Simulation summary

Q: What does hybrid DFT (HSE06) give for a neutral C-on-N antisite defect (next to 6 Zr) in C1 N4 Nb1 Zr4 [R3̄m] (30-atom simulation cell, with respect to the elemental phases) (remark: doubtful: it includes the strain energy of another functional's geometry)?
A: The E_form is 1.47 eV.